DFT results

Within DFT-r2SCAN, GePt4Si3Y2 in P-4m2 is found to have a reflectance (450 nm) of 37 %, a reflectance (550 nm) of 49 %, a reflectance (633 nm) of 50 % and a reflectance (650 nm) of 51 %.

Within r2SCAN+rVV10, As2Sn3Te6 in P-3 is found to have a reflectance (450 nm) of 54 %, a reflectance (550 nm) of 51 %, a reflectance (633 nm) of 49 % and a reflectance (650 nm) of 49 %.

Within DFT-r2SCAN, Ca2PdSn2 in P4/mbm is found to have a reflectance (450 nm) of 52 %, a reflectance (550 nm) of 52 %, a reflectance (633 nm) of 56 % and a reflectance (650 nm) of 56 %.

Within DFT-r2SCAN, Ag12In3Sn in P4/mmm is found to have a reflectance (450 nm) of 63 %, a reflectance (550 nm) of 82 %, a reflectance (633 nm) of 88 % and a reflectance (650 nm) of 88 %.

HfPZr in Pnma was studied in DFT-r2SCAN, where its reflectance (450 nm) equals 46 %, its reflectance (550 nm) equals 50 %, its reflectance (633 nm) equals 52 % and its reflectance (650 nm) equals 53 %.

Pd12PtSn3 in P4/mmm was studied in DFT-r2SCAN, where its reflectance (450 nm) equals 61 %, its reflectance (550 nm) equals 63 %, its reflectance (633 nm) equals 63 % and its reflectance (650 nm) equals 64 %.

Within DFT-r2SCAN, Sr2Ca2Ni3C5 in C2/m is found to have a reflectance (450 nm) of 31 %, a reflectance (550 nm) of 34 %, a reflectance (633 nm) of 35 % and a reflectance (650 nm) of 35 %.

Mg2Pd8Sn in C2/m was studied in DFT-r2SCAN, where its reflectance (450 nm) equals 54 %, its reflectance (550 nm) equals 59 %, its reflectance (633 nm) equals 61 % and its reflectance (650 nm) equals 62 %.

BiMg6Pd5 in Immm was studied in DFT-r2SCAN, where its reflectance (450 nm) equals 63 %, its reflectance (550 nm) equals 69 %, its reflectance (633 nm) equals 69 % and its reflectance (650 nm) equals 70 %.

Ga2MnRu3 in Cmmm was studied in DFT-r2SCAN, where its reflectance (450 nm) equals 50 %, its reflectance (550 nm) equals 44 %, its reflectance (633 nm) equals 48 % and its reflectance (650 nm) equals 49 %.

ZrNbGe in I4/mmm was studied in DFT-r2SCAN, where its reflectance (450 nm) equals 51 %, its reflectance (550 nm) equals 56 %, its reflectance (633 nm) equals 57 % and its reflectance (650 nm) equals 56 %.

LaYGa2Al2 in P-3m1 was studied in DFT-r2SCAN, where its reflectance (450 nm) equals 49 %, its reflectance (550 nm) equals 46 %, its reflectance (633 nm) equals 39 % and its reflectance (650 nm) equals 40 %.

Within DFT-r2SCAN, In2Rh3Zn2 in C2/m is found to have a reflectance (450 nm) of 45 %, a reflectance (550 nm) of 51 %, a reflectance (633 nm) of 56 % and a reflectance (650 nm) of 57 %.

IrRuY4 in C2/c was studied in DFT-r2SCAN, where its reflectance (450 nm) equals 50 %, its reflectance (550 nm) equals 48 %, its reflectance (633 nm) equals 49 % and its reflectance (650 nm) equals 50 %.

Mg4Pd3 in R-3 was studied in DFT-r2SCAN, where its reflectance (450 nm) equals 47 %, its reflectance (550 nm) equals 66 %, its reflectance (633 nm) equals 80 % and its reflectance (650 nm) equals 83 %.

S2Se3Sn6Te in C2/m was studied in r2SCAN+rVV10, where its reflectance (450 nm) equals 52 %, its reflectance (550 nm) equals 53 %, its reflectance (633 nm) equals 52 % and its reflectance (650 nm) equals 52 %.

Within DFT-r2SCAN, Ti3Si in I4/mmm is found to have a reflectance (450 nm) of 55 %, a reflectance (550 nm) of 54 %, a reflectance (633 nm) of 53 % and a reflectance (650 nm) of 54 %.

Within DFT-r2SCAN, Au4CuPd5 in P4/mmm is found to have a reflectance (450 nm) of 52 %, a reflectance (550 nm) of 58 %, a reflectance (633 nm) of 61 % and a reflectance (650 nm) of 62 %.

Within DFT-r2SCAN, Y2CuAu3Al4 in P-4m2 is found to have a reflectance (450 nm) of 46 %, a reflectance (550 nm) of 43 %, a reflectance (633 nm) of 61 % and a reflectance (650 nm) of 63 %.

Ca3ZnAl4 in Pmmn was studied in DFT-r2SCAN, where its reflectance (450 nm) equals 52 %, its reflectance (550 nm) equals 57 %, its reflectance (633 nm) equals 57 % and its reflectance (650 nm) equals 57 %.

Within DFT-r2SCAN, AlInZn in Pm is found to have a reflectance (450 nm) of 80 %, a reflectance (550 nm) of 79 %, a reflectance (633 nm) of 77 % and a reflectance (650 nm) of 77 %.

Pd2Se in C2/c was studied in DFT-r2SCAN, where its reflectance (450 nm) equals 58 %, its reflectance (550 nm) equals 61 %, its reflectance (633 nm) equals 63 % and its reflectance (650 nm) equals 63 %.

Hg4SSeTe2 in I-42m was studied in r2SCAN+rVV10, where its reflectance (450 nm) equals 31 %, its reflectance (550 nm) equals 32 %, its reflectance (633 nm) equals 34 % and its reflectance (650 nm) equals 34 %.

Within DFT-r2SCAN, C2La6NO3 in C2/m is found to have a reflectance (450 nm) of 19 %, a reflectance (550 nm) of 21 %, a reflectance (633 nm) of 21 % and a reflectance (650 nm) of 21 %.

Mg5Sn3Sr in Cmcm was studied in DFT-r2SCAN, where its reflectance (450 nm) equals 62 %, its reflectance (550 nm) equals 58 %, its reflectance (633 nm) equals 57 % and its reflectance (650 nm) equals 56 %.

Within DFT-r2SCAN, Ca2Ga3Ir4Sn in P-4m2 is found to have a reflectance (450 nm) of 56 %, a reflectance (550 nm) of 62 %, a reflectance (633 nm) of 61 % and a reflectance (650 nm) of 60 %.

AgGa5Mg4 in P4/mmm was studied in DFT-r2SCAN, where its reflectance (450 nm) equals 78 %, its reflectance (550 nm) equals 69 %, its reflectance (633 nm) equals 69 % and its reflectance (650 nm) equals 69 %.

Ba3O9Ru2Zr in P6_3/mmc was studied in DFT-r2SCAN, where its reflectance (450 nm) equals 17 %, its reflectance (550 nm) equals 29 %, its reflectance (633 nm) equals 26 % and its reflectance (650 nm) equals 25 %.

Within DFT-r2SCAN, Ba2Ga3Si in Fmmm is found to have a reflectance (450 nm) of 40 %, a reflectance (550 nm) of 40 %, a reflectance (633 nm) of 45 % and a reflectance (650 nm) of 45 %.

Within DFT-r2SCAN, AlMg2 in Cmcm is found to have a reflectance (450 nm) of 88 %, a reflectance (550 nm) of 86 %, a reflectance (633 nm) of 86 % and a reflectance (650 nm) of 87 %.

Within DFT-r2SCAN, Sc2Au4ZnSn in R-3m is found to have a reflectance (450 nm) of 49 %, a reflectance (550 nm) of 58 %, a reflectance (633 nm) of 66 % and a reflectance (650 nm) of 67 %.

IrMnRuTa in F-43m was studied in DFT-r2SCAN, where its reflectance (450 nm) equals 57 %, its reflectance (550 nm) equals 54 %, its reflectance (633 nm) equals 49 % and its reflectance (650 nm) equals 48 %.